Simulation summary

Within transition-state theory with Eckart tunneling on ωB97M-V//ωB97X-D3(BJ), the gas-phase protolysis SiF4 + PH3 → PH2SiF3 + HF (remark: this method missed its lab check on rates) is found to have a log10 k at 100 °C (high-pressure limit, k in cm³ molecule⁻¹ s⁻¹) of -46.0, a log10 k at 200 °C (high-pressure limit, k in cm³ molecule⁻¹ s⁻¹) of -39.0, a log10 k at 300 °C (high-pressure limit, k in cm³ molecule⁻¹ s⁻¹) of -34.4 and a log10 k at 400 °C (high-pressure limit, k in cm³ molecule⁻¹ s⁻¹) of -31.1.
Within transition-state theory with Eckart tunneling on CCSD(T)//ωB97X-D3(BJ), the gas-phase reaction WH2Cl3 + H2 → WH3Cl2 + HCl (remark: the same calculation in ωB97M-V missed its lab check on rates; a structure keeps a stray imaginary mode; strong spin-orbit coupling is left out; its basis overbinds saddles with such heavy atoms, so the barrier is probably too low) is found to have a log10 k at 100 °C (high-pressure limit, k in cm³ molecule⁻¹ s⁻¹) of -26.4, a log10 k at 200 °C (high-pressure limit, k in cm³ molecule⁻¹ s⁻¹) of -23.5, a log10 k at 300 °C (high-pressure limit, k in cm³ molecule⁻¹ s⁻¹) of -21.6 and a log10 k at 400 °C (high-pressure limit, k in cm³ molecule⁻¹ s⁻¹) of -20.2.
Within transition-state theory with Eckart tunneling on ωB97M-V//ωB97X-D3(BJ), the gas-phase ligand exchange Rh(acac)(cod) + AlCl3 → Rh(cod)Cl + Al(acac)Cl2 (acac: acetylacetonate, cod: 1,5-cyclooctadiene) (remark: not checked against measurements; a lower saddle may exist; a far lower saddle may exist; overstated, as the saddle lies below the reactants) is found to have a log10 k at 100 °C (high-pressure limit, k in cm³ molecule⁻¹ s⁻¹) of -10.0, a log10 k at 200 °C (high-pressure limit, k in cm³ molecule⁻¹ s⁻¹) of -11.0, a log10 k at 300 °C (high-pressure limit, k in cm³ molecule⁻¹ s⁻¹) of -11.8 and a log10 k at 400 °C (high-pressure limit, k in cm³ molecule⁻¹ s⁻¹) of -12.4.
Within transition-state theory with Eckart tunneling on PBE0-D3(BJ)//ωB97X-D3(BJ), gas-phase H2 activation by MoI4 through oxidative addition to yield MoH2I4 (remark: the same calculation in ωB97M-V missed its lab check on rates; in ωB97M-V at 300 °C it's limited by the product's own Gibbs energy, so only an upper bound; needs a change of spin, so may be far slower; may be far slower at low pressure; a path in another spin may be far faster; the path was sought to a higher form of the product, so it may be slower) is found to have a log10 k (k in cm³ molecule⁻¹ s⁻¹, 100 °C, singlet path, high-pressure limit) of -26.4, a log10 k (k in cm³ molecule⁻¹ s⁻¹, 200 °C, singlet path, high-pressure limit) of -23.3, a log10 k (k in cm³ molecule⁻¹ s⁻¹, 300 °C, singlet path, high-pressure limit) of -21.3 and a log10 k (k in cm³ molecule⁻¹ s⁻¹, 400 °C, singlet path, high-pressure limit) of -19.8.
the gas-phase oxidative addition Pt(acac)2 + CH3OH → PtH(CH3O)(acac)2 (acac: acetylacetonate) was studied in transition-state theory with Eckart tunneling on PW6B95-D3(BJ)//ωB97X-D3(BJ) (remark: the same calculation in ωB97M-V missed its lab check on rates; may be far slower at low pressure), where its log10 k at 100 °C (high-pressure limit, k in cm³ molecule⁻¹ s⁻¹) equals -41.6, its log10 k at 200 °C (high-pressure limit, k in cm³ molecule⁻¹ s⁻¹) equals -35.8, its log10 k at 300 °C (high-pressure limit, k in cm³ molecule⁻¹ s⁻¹) equals -32.0 and its log10 k at 400 °C (high-pressure limit, k in cm³ molecule⁻¹ s⁻¹) equals -29.2.
Within transition-state theory with Eckart tunneling on PBE0-D3(BJ)//ωB97X-D3(BJ) (ωB97X-V for some structures), the exchange reaction WH3(O)F(g) + SiH4(g) → WH4(O)(g) + SiH3F(g) (remark: not checked against measurements) is found to have a log10 k at 100 °C (high-pressure limit, k in cm³ molecule⁻¹ s⁻¹) of -20.7, a log10 k at 200 °C (high-pressure limit, k in cm³ molecule⁻¹ s⁻¹) of -19.2, a log10 k at 300 °C (high-pressure limit, k in cm³ molecule⁻¹ s⁻¹) of -18.1 and a log10 k at 400 °C (high-pressure limit, k in cm³ molecule⁻¹ s⁻¹) of -17.4.
Within transition-state theory with Eckart tunneling on CCSD(T)//ωB97X-D3(BJ), the gas-phase reaction AlCl2F + HCl → AlCl3 + HF (remark: the same calculation in ωB97M-V missed its lab check on rates; overstated, as the saddle lies below the reactants) is found to have a log10 k at 100 °C (high-pressure limit, k in cm³ molecule⁻¹ s⁻¹) of -13.6, a log10 k at 200 °C (high-pressure limit, k in cm³ molecule⁻¹ s⁻¹) of -13.1, a log10 k at 300 °C (high-pressure limit, k in cm³ molecule⁻¹ s⁻¹) of -12.9 and a log10 k at 400 °C (high-pressure limit, k in cm³ molecule⁻¹ s⁻¹) of -12.9.
Within transition-state theory with Eckart tunneling on PBE0-D3(BJ)//ωB97X-D3(BJ), the exchange reaction NiHCl(g) + SiH4(g) → NiH2(g) + SiH3Cl(g) (remark: not checked against measurements) is found to have a log10 k at 100 °C (high-pressure limit, k in cm³ molecule⁻¹ s⁻¹) of -18.4, a log10 k at 200 °C (high-pressure limit, k in cm³ molecule⁻¹ s⁻¹) of -16.9, a log10 k at 300 °C (high-pressure limit, k in cm³ molecule⁻¹ s⁻¹) of -16.0 and a log10 k at 400 °C (high-pressure limit, k in cm³ molecule⁻¹ s⁻¹) of -15.4.
Within transition-state theory with Eckart tunneling on r²SCAN-D4//ωB97X-D3(BJ), the gas-phase protolysis MoH2Cp2 + HN(CH3)2 → MoH(N(CH3)2)Cp2 + H2 (remark: the same calculation in ωB97M-V missed its lab check on rates) is found to have a log10 k at 100 °C (high-pressure limit, k in cm³ molecule⁻¹ s⁻¹) of -51.7, a log10 k at 200 °C (high-pressure limit, k in cm³ molecule⁻¹ s⁻¹) of -43.9, a log10 k at 300 °C (high-pressure limit, k in cm³ molecule⁻¹ s⁻¹) of -38.8 and a log10 k at 400 °C (high-pressure limit, k in cm³ molecule⁻¹ s⁻¹) of -35.2.
Within transition-state theory with Eckart tunneling on PW6B95-D3(BJ)//ωB97X-D3(BJ), the gas-phase abstraction Mo((CH3)3CN)2(N(CH3)2)2 + CH3 → Mo(CH3C(CH2)(CH3)N)((CH3)3CN)(N(CH3)2)2 + CH4 (remark: not checked against measurements) is found to have a log10 k at 100 °C (high-pressure limit, k in cm³ molecule⁻¹ s⁻¹) of -18.3, a log10 k at 200 °C (high-pressure limit, k in cm³ molecule⁻¹ s⁻¹) of -17.5, a log10 k at 300 °C (high-pressure limit, k in cm³ molecule⁻¹ s⁻¹) of -16.8 and a log10 k at 400 °C (high-pressure limit, k in cm³ molecule⁻¹ s⁻¹) of -16.3.
the gas-phase protolysis Si(CH3)3(N(CH3)2) + CH3CH2OH → Si(CH3)2(N(CH3)2)(OCH2CH3) + CH4 was studied in transition-state theory with Eckart tunneling on PBE0-D3(BJ)//ωB97X-D3(BJ) (remark: the same calculation in ωB97M-V missed its lab check on rates), where its log10 k at 100 °C (high-pressure limit, k in cm³ molecule⁻¹ s⁻¹) equals -39.8, its log10 k at 200 °C (high-pressure limit, k in cm³ molecule⁻¹ s⁻¹) equals -34.7, its log10 k at 300 °C (high-pressure limit, k in cm³ molecule⁻¹ s⁻¹) equals -31.4 and its log10 k at 400 °C (high-pressure limit, k in cm³ molecule⁻¹ s⁻¹) equals -29.0.
gas-phase CH3OH activation by Pt(CH3)2(CO)2 through oxidative addition to yield PtH(CH3O)(CH3)2(CO)2 was studied in transition-state theory with Eckart tunneling on r²SCAN-D4//ωB97X-D3(BJ) (remark: the same calculation in ωB97M-V missed its lab check on rates; may be far slower at low pressure), where its log10 k at 100 °C (high-pressure limit, k in cm³ molecule⁻¹ s⁻¹) equals -48.6, its log10 k at 200 °C (high-pressure limit, k in cm³ molecule⁻¹ s⁻¹) equals -41.5, its log10 k at 300 °C (high-pressure limit, k in cm³ molecule⁻¹ s⁻¹) equals -36.8 and its log10 k at 400 °C (high-pressure limit, k in cm³ molecule⁻¹ s⁻¹) equals -33.5.
Within transition-state theory with Eckart tunneling on r²SCAN-D4//ωB97X-D3(BJ), the exchange reaction CrO2Cl2(g) + AlH(CH3)2(g) → CrH(O)2Cl(g) + Al(CH3)2Cl(g) (remark: not checked against measurements; one step's saddle wasn't found in DFT; overstated, as the saddle lies below the reactants) is found to have a log10 k at 100 °C (high-pressure limit, k in cm³ molecule⁻¹ s⁻¹) of -12.0, a log10 k at 200 °C (high-pressure limit, k in cm³ molecule⁻¹ s⁻¹) of -12.6, a log10 k at 300 °C (high-pressure limit, k in cm³ molecule⁻¹ s⁻¹) of -12.9 and a log10 k at 400 °C (high-pressure limit, k in cm³ molecule⁻¹ s⁻¹) of -13.2.
Within transition-state theory with Eckart tunneling on CCSD(T)//ωB97X-D3(BJ) (ωB97X-V for some structures), the gas-phase reaction W(NH2)3Cl3 + NH3 → W(NH2)4Cl2 + HCl (remark: the same calculation in ωB97M-V missed its lab check on rates; its basis overbinds saddles with such heavy atoms, so the barrier is probably too low) is found to have a log10 k at 100 °C (high-pressure limit, k in cm³ molecule⁻¹ s⁻¹) of -17.5, a log10 k at 200 °C (high-pressure limit, k in cm³ molecule⁻¹ s⁻¹) of -16.6, a log10 k at 300 °C (high-pressure limit, k in cm³ molecule⁻¹ s⁻¹) of -16.1 and a log10 k at 400 °C (high-pressure limit, k in cm³ molecule⁻¹ s⁻¹) of -15.7.
the exchange reaction HfH2(CH3O)2(g) + AlH3(g) → HfH3(CH3O)(g) + AlH2(CH3O)(g) was studied in transition-state theory with Eckart tunneling on ωB97M-V//ωB97X-D3(BJ) (remark: not checked against measurements; in ωB97M-V at 300 °C it's limited by the products' separation, so only an upper bound; overstated, as the saddle lies below the reactants; the pair may be trapped as a complex), where its log10 k at 100 °C (high-pressure limit, k in cm³ molecule⁻¹ s⁻¹) equals -18.6, its log10 k at 200 °C (high-pressure limit, k in cm³ molecule⁻¹ s⁻¹) equals -16.5, its log10 k at 300 °C (high-pressure limit, k in cm³ molecule⁻¹ s⁻¹) equals -15.1 and its log10 k at 400 °C (high-pressure limit, k in cm³ molecule⁻¹ s⁻¹) equals -14.1.
Within transition-state theory with Eckart tunneling on PW6B95-D3(BJ)//ωB97X-D3(BJ), the gas-phase protolysis Cu(dmap)2 + N2H4 → Cu(NH2NH)(dmap) + Hdmap (Hdmap: 1-dimethylamino-2-propanol, dmap: 1-dimethylamino-2-propoxide) (remark: the same calculation in ωB97M-V missed its lab check on rates) is found to have a log10 k at 100 °C (high-pressure limit, k in cm³ molecule⁻¹ s⁻¹) of -20.4, a log10 k at 200 °C (high-pressure limit, k in cm³ molecule⁻¹ s⁻¹) of -19.1, a log10 k at 300 °C (high-pressure limit, k in cm³ molecule⁻¹ s⁻¹) of -18.3 and a log10 k at 400 °C (high-pressure limit, k in cm³ molecule⁻¹ s⁻¹) of -17.7.